{"formula": "a-GaZnO (Ga:Zn = 2:1)", "case": "O atom (bonded to 2 Ga and 1 Zn; 2.76 Å from the defect) (the lower in shift of 2 such) at an O vacancy with one H 3.6 Å away (charge -1; as H on metal; the missing O was bonded to 2 Ga and 1 Zn; the metals nearest to the vacant site are Ga at 1.5 Å, Ga at 1.6 Å, Zn at 2.1 Å, Ga at 3.2 Å and Ga at 3.2 Å)", "xc": "r2SCAN meta-GGA", "remark": "not checked against measurements; a learned potential made the glass; metals trap two of the electrons; includes a lasting rearrangement of the glass; without the cell's charged background, about 0.2 eV higher per unit of positive charge; with the core hole its sign may differ", "ΔE_B(O 1s, initial state) with respect to the pristine-film O average [eV]": -0.09, "initial-state ΔBE(O 1s) vs. the same atom without the defect [eV]": -0.35}
{"formula": "the reaction SiH3N(CH3)2* → SiH2N(CH3)2* + H* on Co/Si-terminated CoSi2(110)", "xc": "harmonic transition-state theory on r2SCAN+rVV10//rev-vdW-DF2", "remark": "the same calculation in rev-vdW-DF2 missed its lab check on barriers; it probably has a faster way to split; DFT didn't follow the whole path", "log10 of the site-normalized backward rate constant in s⁻¹ at unit coverages, 300 °C": 2.6, "common logarithm of the reaction probability per molecule striking the surface from the gas at 300 °C": 0.0}
{"formula": "tetragonal Mo2N", "sg": "I4_1/amd", "case": "isolated [100] nanowire with a diameter of 0.93 nm, made, 24 atoms per unit cell, composition Mo16N8", "xc": "r2SCAN meta-GGA", "remark": "this method missed its lab check on elements' work functions", "Φ [eV]": 3.68}
{"formula": "polar orthorhombic (Pca21) Hf0.5Zr0.5O2 with Se on 6.25% of the anion sites", "case": "stress-free, one quasi-random Hf16Zr16O60Se4 cell, single domain, axis 1 the long one and 3 along the polarization as counted from fluorite", "xc": "DFT-LDA", "remark": "not checked against measurements", "piezoelectric constant e33 [C/m2]": -1.29, "piezoelectric constant e31 [C/m2]": -0.87, "piezoelectric constant e32 [C/m2]": -2.32, "piezoelectric constant e15 [C/m2]": -0.21, "piezoelectric constant e24 [C/m2]": 0.59}
{"formula": "zinc-blende ZnS", "sg": "F-43m", "case": "interstitial P", "xc": "r2SCAN meta-GGA", "nearest-neighbour P–S distance, charge state +3 [Å]": 2.15, "nearest-neighbour P–S distance, charge state +2 [Å]": 2.11, "nearest-neighbour P–S distance, charge state +1 [Å]": 2.16, "nearest-neighbour P–S distance, charge state 0 [Å]": 2.03, "nearest-neighbour P–S distance, charge state -1 [Å]": 2.08}
{"formula": "cubic BAs", "sg": "F-43m", "case": "under uniaxial strain perpendicular to (111), in-plane lattice parameters fixed", "xc": "r2SCAN meta-GGA", "strain energy at 1.2% tensile strain [meV per atom]": 2.1, "strain energy at 3% tensile strain [meV per atom]": 12.7, "strain energy at 6% tensile strain [meV per atom]": 47.6, "strain energy at 9% tensile strain [meV per atom]": 100.0, "strain energy at 12% tensile strain [meV per atom]": 164.6, "strain energy at 15% tensile strain [meV per atom]": 235.5}
{"formula": "c-Si", "case": "complex of substitutional S and substitutional In (S_Si–In_Si), charge 0, spin 1/2, about C3v symmetry, nucleus: Si with 4 Si at 2.36 Å, 4.49 Å from the atom with the most spin, mean of 3 alike", "xc": "DD-PBE0 on HSE06 geometries", "remark": "probably depends on the cell's size; the isotropic part lacks core polarization", "²⁹Si isotropic hyperfine coupling constant [MHz]": -8.46, "²⁹Si anisotropic hyperfine parameter b (with A∥ = a + 2b) [MHz]": 0.04}
{"formula": "a-InGaO (In:Ga = 2:1)", "case": "O atom (bonded to 2 In and 2 Ga; to 2 In and 1 Ga without the defect; 3.14 Å from the defect) at interstitial H (charge -1; as a hydroxyl; nearest metals Ga at 2.4 Å, In at 2.5 Å, In at 2.7 Å, In at 2.7 Å and In at 2.8 Å)", "xc": "r2SCAN meta-GGA", "remark": "not checked against measurements; a learned potential made the glass; metals trap two of the electrons, and in HSE06 such forms are almost never as stable as charge +1; without the cell's charged background, about 0.2 eV higher per unit of positive charge; with the core hole its sign may differ", "ΔE_B(O 1s, initial state) with respect to the pristine-film O average [eV]": -0.34, "initial-state ΔBE(O 1s) vs. the same atom without the defect [eV]": -0.33}
{"formula": "Ir(100) surface reaction Ir(cyclo[CH2CHCHCHCHCH])(MeCp)* → Ir(MeCp)* + cyclo[CH2CHCHCHCHCH]*", "xc": "harmonic transition-state theory on RPBE//rev-vdW-DF2", "remark": "the barrier may be too low, as DFT didn't follow the whole path", "log10 of the site-normalized backward rate constant in s⁻¹ at unit coverages, 300 °C": -7.0}
{"formula": "wurtzite AlN", "sg": "P63mc", "case": "Si on Al's site next to Y on Al's site, in its lowest form at each charge", "xc": "r2SCAN meta-GGA", "remark": "not checked against measurements", "lowest principal elastic dipole moment at charge +1 and E_F = E_v (positive sign: defect expands the lattice) [eV]": 9.1, "P_2 (principal elastic dipole components ordered P_1 ≤ P_2 ≤ P_3, positive = expansive), q = +1, E_F = E_VBM [eV]": 12.6, "elastic dipole tensor, max. principal value (q = +1, E_F at VBM, > 0 for expansion) [eV]": 14.3}
{"formula": "a-GeO2", "case": "one HF molecule, lowest-energy solute site in one amorphous cell, centred 2.63 Å from the nearest atom of the solute-free host, minimum solute–host separation r(H–O) = 1.72 Å", "xc": "r2SCAN on r2SCAN+rVV10 geometries", "remark": "not checked against measurements; a learned potential made the glass", "dissolution energy (referenced to the free gas, negative if favorable) [eV]": -0.64}
{"formula": "cubic TaC", "sg": "Fm-3m", "case": "migration of the Ir interstitial", "xc": "RPBE on r2SCAN geometries", "remark": "not checked against measurements", "migration barrier in all three dimensions [eV]": 1.85, "solution energy at the highest saddle point, relative to bulk Ir [eV]": 10.72, "ΔE (true interstitial − most stable form, on a host atom's site) [eV]": 0.35, "direct interstitial hopping barrier (no intermediate substitutional configuration) [eV]": 1.50}
{"formula": "β-Ga2O3", "sg": "C2/m", "case": "C on O's site next to interstitial H, on the O site with 3 Ga neighbours at a mean 1.91 Å, net spin 0 μB at charge +3 and 1 μB at charge +2, in a metastable form at charge +3", "xc": "DD-r2SCAN", "remark": "it has rearranged away from the named sites; one charge is never the lowest (negative U); the host also self-traps holes; such values missed their lab check", "PL band width W(0 K) for hole capture by the +2 state [eV]": 0.59}
{"formula": "bare monoclinic ZrO2(001)", "case": "ordered monolayer of the phosphonic acid C4H11O3P (R-PO(OH)2 → RPO3H* + H*, R = butyl, H* on a surface anion), 2.48 molecules per nm², 2 per cell", "xc": "optB88-vdW on rev-vdW-DF2 geometries", "remark": "this kind of calculation missed its lab check; such changes were mostly too negative; the surface may rebuild to a lower form; protons moved, so the layer isn't quite the equation's product; includes a rearrangement of the surface", "coating-induced work function change Δφ from the vacuum level shift under flat-band conditions [eV]": -1.74}
{"formula": "zinc-blende CdTe", "case": "Ru substituting for Cd (Ru_Cd), total spin moment of 1 μB in the +1 charge state and 2 μB in the 0 charge state, with a metastable structure in the 0 charge state", "xc": "DD-r2SCAN", "remark": "a lower electronic state was found; such barriers missed their lab check, and real ones can be far lower", "nonradiative electron capture barrier in the Marcus approximation, charge state +1 before capture [eV]": 0.60, "E_b (Marcus), hole capture, q = 0 [eV]": 0.13}
{"formula": "Ca-doped wurtzite ZnS with Ca on 4.17% of cation sites", "case": "unstressed, disorder represented by a single Zn46Ca2S48 quasirandom cell", "xc": "r2SCAN+rVV10", "remark": "not checked against measurements", "stiffened longitudinal acoustic velocity along c [km s⁻¹]": 5.82}
{"formula": "short-circuited Mo(110)/Pca2_1-Hf0.5Zr0.5O2(001)/Mo(110) heterostructure", "case": "8 cation planes, ordered alloy, bcc Mo strained to fit the film, single-domain abrupt model, P vs cubic fluorite, top-interface electrode layer of Ti instead of Mo", "xc": "RPBE on r2SCAN+rVV10 geometries", "remark": "not checked against measurements; a band edge is near the Fermi level in r2SCAN+rVV10, so carriers may spill into the film; electrons in the film probably pin an interface's barrier; such voltages were far off in lab checks, mostly with the wrong sign", "built-in bias V_bi (TE minus BE electron barrier, D = 0) [V]": -0.82}
{"formula": "Ga_Si near the SiO2/Al0.25Ga0.75N heterointerface on the polar faces", "case": "2.3 Å into the a-SiO2 layer from interface 1 with the (0001) metal face of Al0.25Ga0.75N, bonded to 4 O", "xc": "HISS", "remark": "one site in one model; a metastable level in HSE06; includes a wider rearrangement of the stack; the same calculation in HSE06 missed its lab check", "defect transition level (0/-1) above E_V of Al0.25Ga0.75N [eV]": 0.74}
{"formula": "chlorinated α-Al2O3(0001), 5.1 Cl (terminal) and 5.1 OH (bridging) per square nanometre", "case": "reaction O-H* + BCl3 → O-BCl2* + HCl (first ligand exchange), in-plane supercell area of 1.37 nm²", "xc": "HSE06-D3(BJ)//r2SCAN+rVV10", "remark": "r2SCAN+rVV10 missed its lab check on barriers; other bonds change too", "reverse energy barrier from the product state before desorption [eV]": 0.87}
{"formula": "Zr monomer at an A step (square microfacet) on Ru(0001)", "xc": "transition-state theory on r2SCAN+rVV10 with PBEsol's prefactor", "remark": "this method missed its lab check on barriers; the slab's magnetism may be an artefact", "Γ_hop per path for step descent at 25 °C [s⁻¹]": 12, "Γ_hop per path for step descent at 100 °C [s⁻¹]": 2100, "Γ_hop per path for step descent at 250 °C [s⁻¹]": 800000, "Γ_hop per path for step descent at 400 °C [s⁻¹]": 2.1e+07}
{"formula": "Si0.5Ge0.5(100)-(2×1), with one H on each dimer atom", "case": "band of the N-C stretch of CH2 bonded to C and N (mixed with the N-C stretch of CH3 bonded to N; the higher in wavenumber of 2 such; 3 modes per cell) at the reacting site after the step Si-H* + Hf(NEtMe)4 → Si-Hf(NEtMe)3* + HNEtMe, 1.2 nm² cell", "xc": "r2SCAN+rVV10", "remark": "one random arrangement of the alloy; the product may have lower forms", "intensity-weighted average harmonic wavenumber [cm⁻¹]": 1181}
{"formula": "third transition state in the aqueous cleavage of the Ge-N bond of GeF3-NH2 (a cluster model of the oxidised surface of a nitride of Ge) by water", "case": "3 further explicit waters, in pure water, associative path; at this point: 2 H transfers", "xc": "B3LYP-D4/C-PCM", "Ge–N(leaving group) distance [Å]": 1.853, "unsigned wavenumber of the imaginary mode [cm⁻¹]": 454}
{"formula": "rutile SnO2", "sg": "P42/mnm", "case": "Tc on Sn's site, charge 0, spin 3/2, about D2h symmetry, nucleus: O with 3 Sn at 2.06 to 2.07 Å, 3.81 Å from the atom with the most spin, mean of 4 alike", "xc": "HSE06 hybrid DFT", "¹⁷O hyperfine coupling (A_xx + A_yy + A_zz)/3 [MHz]": -1.90, "¹⁷O dipolar hyperfine coupling T (A∥ = a_iso + 2T) [MHz]": -0.29, "quadrupolar coupling constant χ of oxygen-17 [MHz]": 6.63, "quadrupolar asymmetry parameter η_Q": 0.10, "spin density integrated over the atom's Voronoi cell [electrons]": 0.005, "s-orbital spin population in the atom's PAW sphere [electrons]": 0.001}
{"formula": "one N2 molecule on a free-standing h-BN monolayer with a pore of four hexagons fused like pyrene (16 atoms removed), each of the 10 pore-edge atoms saturated by one H", "case": "physisorption well, upper side, with the relaxed defect's faces distinguishable and one taken as upper", "xc": "r2SCAN+rVV10", "height of its centre of mass above the sheet's mid-plane [Å]": 1.12, "lateral distance of the center of mass from the defect center [Å]": 0.58, "tilt of the molecule's axis away from the membrane normal [°]": 62, "Bader charge of the molecule [e]": -0.01, "min. r(N_mol···H_sheet) [Å]": 2.73, "r_NN of the molecule [Å]": 1.099}